Formula, Symmetry, Functional, Incompressibility [GPa]
Cs2NaGdP2, Ibam, r2SCAN+rVV10, 25
GaVF4, C2/c, r2SCAN+U, 37
MgAu2In2, Pmmn, r2SCAN meta-GGA, 80
TmHg3, P63/mmc, r2SCAN meta-GGA, 73
YSc5Zn4, P4/mmm, r2SCAN meta-GGA, 69
MnH10C8O12, P-1, r2SCAN+U+rVV10, 32
Mg6SeS5, C2/m, r2SCAN meta-GGA, 77
ScNi4Ag, F-43m, r2SCAN meta-GGA, 166
Zr3TaGa2, Fmm2, r2SCAN meta-GGA, 132
Ag3BeF5, I4/mcm, r2SCAN meta-GGA, 72
Sc3MoC3, Cmcm, r2SCAN meta-GGA, 134
Y6Ga2O, P21/c, r2SCAN meta-GGA, 64
C10H10O5Pb, P-1, r2SCAN+rVV10, 18
Y2Co2Ga, C2/c, r2SCAN meta-GGA, 84
Ba8AgN2, C2/m, r2SCAN+rVV10, 7
Ca4GeS5, I4, r2SCAN meta-GGA, 57